At the r2SCAN meta-GGA level, the F$_{\mathrm{O}}$–V$_{\mathrm{Ti}}$ pair in tetragonal SrTiO$_3$ (charge -3, on the O site with 2 Ti at 1.96 Å and 4 Sr at 2.67–2.85 Å) (remark: such values missed their lab check, which had only other elements) shows an initial-state Sr 3d core-level binding-energy shift relative to the perfect crystal, averaged over 2 atoms 2.7 Å from the defect center of 0.13 eV, an initial-state Sr 3d core-level binding-energy shift relative to the perfect crystal, averaged over 2 atoms 2.9 Å from the defect center of 0.04 eV, an initial-state Ti 2p core-level binding energy shift relative to the pristine crystal for an atom 3.0 Å from the defect center of -0.12 eV, an initial-state Sr 3d core-level binding energy shift relative to the pristine crystal for an atom 3.8 Å from the defect center of 0.03 eV, an initial-state Ti 2p core-level binding energy shift relative to the pristine crystal for an atom 3.9 Å from the defect center of -0.66 eV and an initial-state Ti 2p core-level binding-energy shift relative to the perfect crystal, averaged over 2 atoms 4.0 Å from the defect center of -0.64 eV.